DFT results

HfTiC [R3m], 1 + 1 superlattice | DFT (r2SCAN) | ρ: 8.819 g/cm3 | average nearest-neighbor distance: 2.163 angstrom | length of lattice vector a: 6.350 angstrom | c-axis lattice parameter: 15.43 angstrom | average distance between Ti and its 3 nearest neighbours: 2.123 angstrom | average distance between Hf and its 3 nearest neighbours: 2.246 angstrom
MnMoIr₆ [P6̄m2], superlattice with 1/1 periodicity | WC | electronic density of states near the Fermi level (within about 0.4 eV): 0.813 states/eV per atom | spin polarization near the Fermi level: 37.45 % | highest spin moment of any atom: 2.572 μB
ordered Sn₀.₅Ge₀.₅S₂ [I4̄], superlattice with 1/1 periodicity | DFT (r2SCAN) | ρ: 3.352 g/cm3 | average nearest-neighbor distance: 2.253 angstrom | length of lattice vector a: 5.799 angstrom | c-axis lattice parameter: 9.416 angstrom | average distance between Ge and its 4 nearest neighbours: 2.221 angstrom | average distance between Sn and its 4 nearest neighbours: 2.417 angstrom
HfTiCo2B6 [Amm2], 1 + 1 superlattice | PBEsol+DMFT | computed band gap: 0.00 eV
ZrCl₂Br₂ [P2/c] | HSE06+D3 (remark: doubtful: two programs disagree under rev-vdW-DF2) | b-axis lattice constant: 8.162 angstrom
MoWO6 [P3], 1 + 1 superlattice | hybrid DFT (HSE06) | computed band gap: 3.59 eV
MnCoPt₂ [P4/mmm] | DFT (PBEsol) (remark: not the ground state) | net magnetic moment μ: 1.30 Bohr magnetons per atom
3R-AgGaO₂ | DFT (PBEsol) | average electron effective mass: 0.33 m_e
HfTiIr2 [Pmma], 4 + 4 superlattice | SevenNet-l3i5 (machine-learned potential) | V/N: 16.5 A^3/atom
Zr₂SnPt [Amm2], superlattice with 3/3 periodicity | DFT (PBEsol) | average distance between Pt and its 9 nearest neighbours: 2.851 angstrom
Au₂Ti [Cmcm] | DFT (PBEsol) | net magnetic moment μ: 0.23 Bohr magnetons per atom
Mn₂FeIr₂CoAlGa [Pmm2], superlattice with 1/1 periodicity | hybrid DFT (HSE06) (remark: doubtful: the cells may differ in a second way, such as a distortion that only some of them made, so their differences needn't come from the stated change) | electronic density of states near the Fermi level (within about 0.4 eV): 0.302 states/eV per atom | spin polarization near the Fermi level: -11.15 %
MnPdAl₂ [P4/mmm] | MACE-MPA-0 (machine-learned potential) (remark: doubtful: it relaxed to a cell whose proportions differ from the given one's by over 8%) | formation energy from the elements: -0.58 eV per atom
W₂HfVS₈ [Pma2], superlattice with 2/2 periodicity | r2SCAN+D3(BJ) | ρ: 6.275 g/cm3 | average nearest-neighbor distance: 2.404 angstrom | length of lattice vector a: 3.245 angstrom | b-axis lattice constant: 24.56 angstrom | c-axis lattice parameter: 5.668 angstrom | average distance between V and its 6 nearest neighbours: 2.376 angstrom
La₂AuZnSi₂ [P6̄m2] | PET-MAD-S 1.6 (machine-learned potential) | formation energy from the elements: -0.84 eV per atom
Pt₂Co₃Cu₃ [R3̄m], superlattice with 1/1 periodicity | PBEsol+DMFT | maximum PM-phase persistent d-shell moment: 1.348 μB | maximum instantaneous local moment of a d shell: 1.778 μB | ratio of the quasiparticle effective mass to the band mass: 3.566
Co₈FeAg [P2/m], superlattice with 1/1 periodicity | EAM (force field) | G_VRH: 50.63 GPa | E_Hill: 137.1 GPa | Poisson's ratio (Voigt–Reuss–Hill average): 0.354 | aggregate compressional wave velocity V_P: 5.031 km s⁻¹ | transverse elastic wave velocity in the polycrystal: 2.392 km s⁻¹ | elastic Debye temperature θ_D: 350.7 K
Sc₄Ir₂CoNi [R3̄m], superlattice with 1/1 periodicity | AM05 | computed band gap: 0.00 eV
Hf2TaNbCr8 [P-4m2], 1 + 1 superlattice | DFT (PBEsol) | V/N: 13.9 A^3/atom
tausonite (SrTiO₃) | hybrid DFT (HSE06) | length of lattice vector a: 3.898 angstrom | ρ: 5.145 g/cm3 | average nearest-neighbor distance: 2.110 angstrom | average distance between Sr and its 12 nearest neighbours: 2.756 angstrom; vs experimental value: a = 3.9 Å (cubic perovskite, ceramic, 298 K, powder XRD), density = 5.12 g/cm³ (293 K)
ordered Mo₀.₅W₀.₅Cr₅ [Pmmm], superlattice with 1/1 periodicity | DFT (r2SCAN) (remark: doubtful: a missing or small moment may come from starting with too little spin, or none) | formation energy from the elements: 0.29 eV per atom
ScHfRuCo [P4mm] | TM | net magnetic moment μ: 0.08 Bohr magnetons per atom
MnPd2Pt2Ni3 [I4mm], 1 + 1 superlattice | DFT (PBEsol) | V/N: 13.0 A^3/atom
Ta₃Ga [Cmcm] | PET-OMAD-S (machine-learned potential) | formation energy from the elements: -0.15 eV per atom